Simulation summary

Task: estimate the transition-state theory on RPBE//r²SCAN+rVV10 result for the etch step (*Si)SiF3 + HF(g) → *SiH + SiF4(g) (HF breaking the last Si-Si back bond) on Si(111) whose top-layer Si atoms each carry one H (1.15 nm² supercell) (remark: r2SCAN+rVV10 missed its lab check on barriers).
Answer: log10 of the rate in s⁻¹ at which a free site reacts over the barrier with the gas at 1 Torr, 25 °C -23.8, log10 of the rate in s⁻¹ at which a free site reacts over the barrier with the gas at 1 Torr, 250 °C -12.5 and log10 of the rate in s⁻¹ at which a free site reacts over the barrier with the gas at 1 Torr, 600 °C -6.4

Task: estimate the r²SCAN+rVV10//rev-vdW-DF2 result for cyclo[CH₂CH₂CH₂CHCH]* → cyclo[CH₂CH₂CHCHCH]* + H* on Ir(211) (remark: the same calculation in rev-vdW-DF2 missed its lab check).
Answer: activation energy from the adsorbed reactant 0.23 eV and apparent activation energy relative to the gas-phase reactant -2.35 eV

Task: estimate the RPBE//r²SCAN+rVV10 result for the reaction Si-H* + TiCl4 → Si-TiCl3* + HCl (ligand exchange on a hydrogen-ended surface) on Si0.5Ge0.5(100)-(2×1), with one H on each dimer atom (1.22 nm² cell) (remark: not checked against measurements; one random arrangement of the alloy).
Answer: activation barrier from the adsorbed state 1.66 eV, saddle-point energy relative to the separated reactants 2.16 eV, reverse reaction barrier relative to the adsorbed product state 0.25 eV and effective energy barrier including the desorption step (largest climb from any state to any later state) 2.16 eV

Task: estimate the HSE06-D3//r²SCAN+rVV10 result for SiH2Cl2 adsorbed on bare InP(110) (coverage 0.68 per nm², reacted: split into SiH2Cl (on P) and Cl (on In), 1 Si-Cl bond opened) (remark: the same calculation in r2SCAN+rVV10 missed its lab check; other products may be lower).
Answer: energy change on reactive adsorption of the gas-phase molecule (negative if exothermic) -1.57 eV

Q: What does LDA give for tin-alloyed rutile TiO₂ containing 6 Sn in place of Ti per 8 formula units (single quasirandom atomic arrangement, relaxed to σij = 0) (remark: not checked against measurements)?
A: The total energy referenced to 0.25 rutile-phase TiO₂ plus 0.75 rutile-phase SnO₂ is 82.3 meV per formula unit.

Task: estimate the r²SCAN result for a Ga atom (bonded to 4 O at 1.81 to 1.86 Å) in a-In–Ga–Zn–O with cation ratio In:Ga:Zn = 2:2:1 (quenched structure 8, no defects) (remark: such values missed their lab check; a learned potential made the glass).
Answer: ⁷¹Ga quadrupolar coupling constant C_Q 10.4 MHz and electric field gradient asymmetry parameter 0.19

Q: What does rev-vdW-DF2 give for the elementary step TaBr₅* + * → TaBr₄* + Br* on TaSi₂(101̄2) with Si termination?
A: The dTS(Ta-Br), breaking bond is 3.06 angstrom, the ν_imag of the transition state (magnitude, slab frozen) is 31 cm⁻¹, the net atomic Bader charges summed over the adsorbate in the transition state is -0.95 e and the zero-point energy correction to the forward activation energy is -0.01 eV.

Q: What does HSE06 on r²SCAN geometries give for an O atom (bonded to 1 In and 3 Zn; 2.76 Å from the defect) at interstitial H (charge -1; as H on metal; nearest metals Zn at 1.6 Å, Zn at 1.8 Å, In at 2.2 Å, Zn at 2.6 Å and Zn at 3.4 Å) in a-InZnO (In:Zn = 1:3) (remark: such values missed their lab check; a learned potential made the glass; usually not the lowest form at this charge; includes a lasting rearrangement of the glass)?
A: The ¹⁷O NMR quadrupolar coupling parameter C_Q is 1.42 MHz.

Q: What does r²SCAN give for P42/nmc-phase HfO₂ with 6.25% Y cation substitution, charge-compensated by vacancies on 1.56% of O sites, plus uncompensated vacancies on another 1.56% of O sites (zero pressure, one Hf₃₀Y₂O₆₂ SQS) (remark: not checked against measurements; the tetragonal cell is distorted, and is tetragonal only on average)?
A: The shortest pseudocubic lattice parameter is 5.087 angstrom, the intermediate-length cell edge in the pseudocubic setting is 5.088 angstrom and the largest of the three pseudocubic cell lengths is 5.181 angstrom.

Task: estimate the rev-vdW-DF2//r²SCAN+rVV10 result for the reaction HfCp(NMe2)3 → C11H22HfN3* + H* (by C-H scission, with the H going to the surface's N; HfCp(NMe2)3 = (cyclopentadienyl)tris(dimethylamido)hafnium) on clean TiN(100) surface (surface cell area 1.16 nm²) (remark: not checked against measurements).
Answer: ΔE_rxn (separated reactants → adsorbed products, surface annealed) -0.63 eV

Q: What does transition-state theory on optB88-vdW//r²SCAN+rVV10 give for the reaction HfCl4 → HfCl3* + Cl* at a full inhibitor layer of trimethoxy(phenyl)silane (bound by SiPh(OMe)3 → SiC9H13O3* + ½ H2; 1.3 per nm²) on W (110), bare (supercell area 1.48 nm², p_gas = 10 Pa) (remark: not checked against measurements; with estimated vibrations)?
A: The lg(r_net / s⁻¹) per site, competing pathways excluded, T = 150 °C is 4.2, the lg(r_net / s⁻¹) per site, competing pathways excluded, T = 250 °C is 4.1 and the lg(r_net / s⁻¹) per site, competing pathways excluded, T = 350 °C is 3.5.

Q: What does LAK ΔSCF on r²SCAN geometries give for an O atom (of a hydroxyl; neighbours Zn at 2.01 Å (which has 4 O), In at 2.29 Å (6 O), In at 2.40 Å (5 O); H at 0.993 Å; 0.99 Å from the defect) at interstitial H (charge +1; as a hydroxyl; nearest metals Zn at 2.3 Å, Zn at 2.3 Å, In at 2.6 Å, Ga at 2.8 Å and In at 3.0 Å) in amorphous In-Ga-Zn oxide (In:Ga:Zn = 2:1:1) (remark: a learned potential made the glass; without the cell's charged background, about 0.2 eV higher per unit of positive charge)?
A: The ΔBE(O 1s) relative to the O mean in the defect-free film is 1.91 eV.

Task: estimate the transition-state theory on ωB97M-V//PBE0-D3(BJ) result for the gas-phase reaction GeMe3(nPr) → GeHMe3 + propene (remark: not checked against measurements).
Answer: lg(k∞/s⁻¹) at T = 200 °C -28.4, lg(k∞/s⁻¹) at T = 300 °C -21.0 and lg(k∞/s⁻¹) at T = 400 °C -15.8

Q: What does r²SCAN+rVV10//rev-vdW-DF2 give for Al(MeCp)(CH3)2 adsorbed on Al/Sc-terminated Al3Sc(111) (remark: the same calculation in rev-vdW-DF2 missed its lab check on binding energies; some starts fell apart, so it may be short-lived)?
A: The ΔG_ads (harmonic approximation, 200 °C, 10 Pa) is -0.10 eV, the ΔG_ads (harmonic approximation, 300 °C, 10 Pa) is 0.20 eV and the ΔG_ads (harmonic approximation, 400 °C, 10 Pa) is 0.50 eV.

Q: What does HSE06 give for nitrogen-site germanium in wurtzite gallium mononitride (P6₃mc) (net spin moment: 2 μB for charge +3, 3 μB for charge +2) (remark: one charge is never the lowest (negative U); the same atoms are lower as another defect; the spin is unsure; a lower electronic state was found; the carrier changes its orbital on the way; one vibration describes it poorly; such barriers missed their lab check, and real ones can be far lower)?
A: The height of the crossing point above the initial-state minimum in the configuration coordinate diagram, hole capture at q = +2 is 0.29 eV.

Task: estimate the r²SCAN-D4//ωB97X-D3(BJ) result for the gas-phase dissociation RuF2(CO) → RuF(CO) + F (remark: not checked against measurements).
Answer: bond dissociation energy at 0 K 4.46 eV